HfWO₅ (Pm) ((001) in-plane biaxial strain of +1%) was studied in DFT (PBEsol) (remark: doubtful), where its conduction-band effective mass equals 0.94 m0.

Ni₂Mo₃O₈ (P6₃mc) (uniaxial strain ∥ [0001]: +1%) was studied in PBEsol+DMFT (remark: doubtful: a label or description may not fit the structure that was computed), where its largest screened d-shell local moment in the paramagnetic phase equals 1.873 Bohr magnetons and its maximum equal-time d-shell moment equals 1.922 Bohr magnetons.

SrBa2As2 (P-3m1) was studied in AFQMC, where its E_coh equals 3.428 eV/atom.

Within DD-r2SCANH, C₁₈H₁₂N₄ (P1̄) (at a pressure of 0.5 GPa) is found to have a computed minimum direct band gap of 2.886 eV.